First-principles data

Task: estimate the transition-state theory on r2SCAN+rVV10 result for the reaction Si-H + HF → Si-F + H2 of one molecule with one Si-H bond in amorphous SiCN:H with a hydrogen content of 21 at.% (simulation cell Si46N32C26H28) (at one 1.49 Å bond picked as typical, with the attacked Si bonded to H at 1.49, N at 1.80, C at 1.88 and C at 1.96 Å, and the leaving H to 1 Si) (remark: not checked against measurements; the glass is a bond-switching model; no tunnelling or back reaction).
Answer: decadic logarithm of the kinetic prefactor in s⁻¹ with the zero-point vibrational term at 25 °C 13.7, decadic logarithm of the kinetic prefactor in s⁻¹ with the zero-point vibrational term at 400 °C 13.5 and decadic logarithm of the kinetic prefactor in s⁻¹ with the zero-point vibrational term at 900 °C 13.5

Task: estimate the r²SCAN result for vacancy-assisted Co migration in ditungsten carbide (P-31m, #162) (substituting for W, as a complex with a vacant W site).
Answer: Bader charge on Co at the saddle point 0.30 e, local magnetic moment on Co in the transition state 1.46 μ_B, saddle-point relaxation volume -7.0 Å^3, d_min(Co-C) at the TS 2.04 angstrom and d_min(Co-W) at the TS 2.59 angstrom

Task: estimate the r²SCAN result for Sc/P co-substituted Pca2₁ HfO2 (Sc on 9.38% of cation sites, P on 9.38% of cation sites) (fully relaxed (zero stress), one Hf26Sc3P3O64 SQS realization, single ferroelectric domain, Voigt axes 1 ∥ long lattice vector and 3 ∥ P counted from fluorite) (remark: not checked against measurements; functionals disagree widely).
Answer: piezoelectric stress constant e33 -0.61 C/m²

Q: What does r²SCAN give for the N-O pair, with N interstitial and O substituting off-center for Ir, in iridium (Fm-3m, #225) (supercell of 108 sites, d(N–O) = 3.11 Å, no host neighbors in common, CN(N–Ir) = 4, CN(O–Ir) = 3)?
A: The displacement of O from the ideal lattice site is 1.14 angstrom.

Task: estimate the ωB97M-V/SMD//B3LYP-D4 result for aqueous [BF2(OH)-OH]⁻ (reactant state, dash marks the bond to be attacked).
Answer: WBI of the B–O bond to the leaving group 0.82, IAO net charge q(B) of the central atom 1.02 e, charge of the departing O atom in the intrinsic atomic orbital basis -0.84 e, E_HOMO -10.565 eV and E(LUMO) (may correspond to a diffuse state) 0.765 eV

Q: What does r2SCAN+rVV10 in VASP give for HBr on clean anatase TiO2(101) (molecular adsorption, coverage 0.86 nm⁻²) (remark: not checked against measurements; at best metastable, as a reacted form is lower in r2SCAN+rVV10)?
A: The E_slab+ads − E_slab − E_ads,free is -0.43 eV.

Q: What does r²SCAN give for an O atom (bonded to 2 In and 2 Zn at 1.98 to 2.17 Å) in amorphous In-Zn oxide (In:Zn = 5:1) (defect-free, quenched sample 1) (remark: such values missed their lab check; a learned potential made the glass)?
A: The ¹⁷O quadrupole coupling constant (C_Q) is -2.27 MHz and the quadrupolar asymmetry parameter ηQ is 0.84.

Q: What does HSE06 ΔSCF on r2SCAN geometries give for a Ga atom (with a share of the trapped electrons; neighbours O at 1.84, 1.90 and 1.92 Å; nearest metal In at 2.67 Å; 1.55 Å from the defect) at an O vacancy holding one H (charge -1; as H on metal; the missing O was bonded to 2 In and 1 Ga; nearest metals Ga at 1.6 Å, In at 1.9 Å, In at 2.3 Å, In at 3.2 Å and Zn at 3.3 Å) in amorphous multicomponent oxide with In, Ga and Zn cations in a mole ratio of 1:2:1 (remark: not checked against measurements; a learned potential made the glass; metals trap two of the electrons, and in HSE06 such forms are almost never as stable as charge +1; without the cell's charged background, about 0.2 eV higher per unit of positive charge)?
A: The Ga 2p core-level shift (CLS) from the mean Ga binding energy in the pristine film is -0.35 eV.

Task: estimate the r2SCAN+rVV10 result for RP Ba2ZrO4 (I4/mmm, zero stress, ideal RP cell axes, a ≤ b) (remark: functionals give different space groups).
Answer: lattice parameter along the a axis 4.182 angstrom, b-axis lattice constant 4.182 angstrom, unit cell parameter c 13.436 angstrom and V/Z 117.51 Å^3

Q: What does LAK on r2SCAN geometries give for an O atom (bonded to 1 Ga and 2 Zn; 3.68 Å from the defect) at an O vacancy holding one H (charge -1; as H on metal; the missing O was bonded to 2 Ga and 1 Zn; nearest metals In at 1.8 Å, Zn at 2.1 Å, Ga at 2.7 Å, In at 3.0 Å and Ga at 3.1 Å) in amorphous multicomponent oxide with In, Ga and Zn cations in a mole ratio of 1:1:2 (remark: such values missed their lab check; a learned potential made the glass; it may ionize in a larger cell; metals trap two of the electrons, and in HSE06 such forms are almost never as stable as charge +1)?
A: The ¹⁷O quadrupole coupling constant (C_Q) is 5.51 MHz.

Task: estimate the r2SCAN+rVV10 result for Ga2Cl6(ads) on clean Cu(111) (molecular adsorption, coverage 1.14 nm⁻²) (remark: partly dissociated, with a bond stretched by over 18%; at best metastable, as a reacted form is lower in r2SCAN+rVV10).
Answer: E_def,surf 0.16 eV, E_def(adsorbate) 3.99 eV, interaction energy of the strained adsorbate and surface in the distortion/interaction analysis -6.68 eV and nonlocal dispersion contribution to the adsorption energy -0.86 eV

Task: estimate the r2SCAN+rVV10//rev-vdW-DF2 result for solid Tl(Me)3 (molecular crystal, space group P-1) (remark: the same calculation in rev-vdW-DF2 missed its lab check on differences between like compounds; melting and decomposition are ignored).
Answer: log10 vapour pressure (Pa) at -75 °C -3.4, log10 vapour pressure (Pa) at -25 °C 0.3, log10 vapour pressure (Pa) at 25 °C 2.7 and temperature at which the vapour pressure of the solid reaches 1 Torr 285 K

Task: estimate the B2GP-PLYP-D3(BJ)//ωB97X-D3(BJ) result for gaseous TiCpBr3 (name: tribromo(cyclopentadienyl)titanium) (remark: not checked against measurements).
Answer: IP_vert 9.20 eV, ionization energy (adiabatic) 9.24 eV, vertical electron affinity 1.54 eV, adiabatic electron affinity EA_ad 1.99 eV and anion VDE 2.21 eV

Task: estimate the CCSD(T)//ωB97X-D3(BJ) result for the gas-phase dissociative electron attachment e⁻ + Se(SiMe3)F → Se(SiMe3)⁻ + F (remark: not checked against measurements).
Answer: thermodynamic threshold (T = 0 K) 0.81 eV

Q: What does rev-vdW-DF2 give for the splitting of surface-bound N2H4 into 2 surface-bound NH2 fragments on molybdenum(110) with a pre-existing fluorine coverage of 7.1 atoms per nm² (A = 1.12 nm²) (remark: not checked against measurements; the layer rearranges into a higher form than its reference, and a lower one may exist)?
A: The ΔEr (each adsorbed species calculated separately) is -2.07 eV.

Task: estimate the rev-vdW-DF2 result for C2H4(ads) → CH2CH(ads) + H(ads) on Si-terminated TaSi2(10-12) (remark: not checked against measurements).
Answer: ΔEr (each adsorbed species calculated separately) -0.10 eV